Simulation summary

Crystal  Symmetry  System  Functional  Result
LuPdPb  P-62m  wavelength: 633, thickness: 10  DFT (PBE)  C* 4; solar absorptivity of a planar surface 41 %; visible light transmittance of a film 10 nm thick 24 %; width of the photon-energy range with indefinite permittivity 0.00 eV; polarization contrast in reflectance at 633 nm 6 points
Ca3Ni4In4  I-43m, cubic  wavelength: 633, thickness: 10  DFT (r2SCAN)  C* 6; solar absorptivity of a planar surface 41 %; visible light transmittance of a film 10 nm thick 30 %; width of the photon-energy range with indefinite permittivity 0.00 eV; polarization contrast in reflectance at 633 nm 0 points
TiMo2C  I4/mmm, tetragonal  wavelength: 450, thickness: 10  DFT (PBE)  C* 3; solar absorptivity of a planar surface 45 %; visible light transmittance of a film 10 nm thick 20 %; width of the photon-energy range with indefinite permittivity 0.00 eV; polarization contrast in reflectance at 450 nm 0 points
Sr2Au9  Pmmm, orthorhombic  wavelength: 633, thickness: 10  DFT (PBEsol)  C* 9; solar absorptivity of a planar surface 34 %; visible light transmittance of a film 10 nm thick 40 %; width of the photon-energy range with indefinite permittivity 0.00 eV; polarization contrast in reflectance at 633 nm 28 points
BaCuAg  P-6m2, hexagonal  wavelength: 633, thickness: 10  DFT (r2SCAN)  C* 8; solar absorptivity of a planar surface 44 %; visible light transmittance of a film 10 nm thick 41 %; width of the photon-energy range with indefinite permittivity 0.00 eV; polarization contrast in reflectance at 633 nm 26 points
ZrTe3  P21/m  wavelength: 633, thickness: 10  DFT (r2SCAN)  C* 5; solar absorptivity of a planar surface 56 %; VLT of a 10 nm film 48 %; width of the photon-energy range with indefinite permittivity 0.36 eV
MgIrCuSn  F-43m  wavelength: 740, thickness: 10  r2SCAN+rVV10  C* 13; solar absorptivity of a planar surface 36 %; visible light transmittance of a film 10 nm thick 40 %; width of the photon-energy range with indefinite permittivity 0.00 eV; polarization contrast in reflectance at 740 nm 0 points
Sr6MgCd  P4/mmm, tetragonal  wavelength: 633, thickness: 10  DFT (r2SCAN)  C* 14; solar absorptivity of a planar surface 32 %; visible light transmittance of a film 10 nm thick 62 %; width of the photon-energy range with indefinite permittivity 0.00 eV; polarization contrast in reflectance at 633 nm 5 points
Zr3Ru2Pd  Cmmm, orthorhombic  wavelength: 633, thickness: 10  DFT (PBE)  C* 3; solar absorptivity of a planar surface 41 %; visible light transmittance of a film 10 nm thick 26 %; width of the photon-energy range with indefinite permittivity 0.00 eV; polarization contrast in reflectance at 633 nm 4 points; volume-normalized absorption cross-section of a small spherical particle in water, averaged over λ = 400–700 nm 12.5 μm² per μm³
Mg5B  P6/mmm, hexagonal  wavelength: 250, thickness: 10  DFT (PBE)  C* 2; solar absorptivity of a planar surface 19 %; visible light transmittance of a film 10 nm thick 29 %; width of the photon-energy range with indefinite permittivity 0.00 eV; polarization contrast in reflectance at 250 nm 1 points
Li2CaPd2  I4/mmm, tetragonal  wavelength: 633, thickness: 10  DFT (PBEsol)  C* 9; solar absorptivity of a planar surface 39 %; VLT of a 10 nm film 39 %; width of the photon-energy range with indefinite permittivity 0.09 eV
Mg5Sn3  P4/nmm  wavelength: 633, thickness: 10  DFT (r2SCAN)  C* 7; solar absorptivity of a planar surface 48 %; visible light transmittance of a film 10 nm thick 12 %; width of the photon-energy range with indefinite permittivity 0.21 eV; polarization contrast in reflectance at 633 nm 15 points